Compound	Symmetry	Case	Functional	Result
Zn<sub>2</sub>CuBa	#160	-	DFT-PBEsol	near-Fermi-level density of states (DOS, window half-width ≈ 0.2 eV) 0.598 states/eV per atom; average electron speed at the Fermi level 5.308 10⁵ m/s; energy difference ΔE with respect to the Cmcm phase 6.44 meV per atom
SnLa<sub>3</sub>Mg<sub>2</sub>	#65	uniaxially strained by +1.2% along [010]	BEEF-vdW	near-Fermi-level density of states (DOS, window half-width ≈ 0.2 eV) 1.020 states/eV per atom; strain energy 0.343 meV per atom; uniaxial stress (tension positive) 0.308 GPa
AlTa<sub>5</sub>	#12	-	DFT-PBEsol	near-Fermi-level density of states (DOS, window half-width ≈ 0.2 eV) 0.806 states/eV per atom; G<sub>Hill</sub> 60.12 GPa; aggregate Young's modulus Y (VRH) 163.1 GPa; Poisson's ratio (Voigt–Reuss–Hill average) 0.357; polycrystalline longitudinal elastic wave velocity v<sub>l</sub> 4.271 km/s; polycrystalline transverse sound velocity 2.015 km/s
Sc<sub>2</sub>Bi<sub>2</sub>O	#123	at p = 8 GPa	OFR2	near-Fermi-level density of states (DOS, window half-width ≈ 0.2 eV) 0.736 states/eV per atom
NiCoCaSi<sub>2</sub>	#119	-	DFT-PBEsol	near-Fermi-level density of states (DOS, window half-width ≈ 0.2 eV) 0.733 states/eV per atom; G<sub>Hill</sub> 64.23 GPa; aggregate Young's modulus Y (VRH) 163.2 GPa; elastic stiffness constant C<sub>11</sub> 197.1 GPa; elastic stiffness constant C<sub>12</sub> 58.87 GPa; elastic stiffness constant C<sub>13</sub> 91.73 GPa
ScZr5	Cm	at 2 GPa	DFT-PBEsol	near-Fermi-level density of states (DOS, window half-width ≈ 0.2 eV) 0.757 states/eV per atom
NiCuAl2	P4/mmm	+2% biaxial strain in the (001) plane, other dimensions held	WC	near-Fermi-level density of states (DOS, window half-width ≈ 0.2 eV) 0.246 states/eV per atom; average electron speed at the Fermi level 8.951 10⁵ m/s
CoAgSn2	P-3m1	on the lattice of CoCuSn2	DFT-r2SCAN	near-Fermi-level density of states (DOS, window half-width ≈ 0.2 eV) 0.518 states/eV per atom; average electron speed at the Fermi level 6.666 10⁵ m/s
WPbS2Se2	P3m1	on the lattice of WSnS2Se2	DFT (LDA)	near-Fermi-level density of states (DOS, window half-width ≈ 0.2 eV) 0.327 states/eV per atom
CoPt<sub>3</sub>Hf<sub>4</sub>	#6	-	DFT-HSE06	near-Fermi-level density of states (DOS, window half-width ≈ 0.2 eV) 0.466 states/eV per atom
Mg2In3	R-3m	-4.5% biaxial strain in the (11-20) plane, other dimensions held	GAM	near-Fermi-level density of states (DOS, window half-width ≈ 0.2 eV) 0.358 states/eV per atom
B11 AuTi	#129	+3% (110) biaxial strain	TM	near-Fermi-level density of states (DOS, window half-width ≈ 0.2 eV) 0.540 states/eV per atom; average electron speed at the Fermi level 3.979 10⁵ m/s; strain energy 26.64 meV per atom; direction-averaged in-plane stress σ<sub>ip</sub> (positive for tension) 8.392 GPa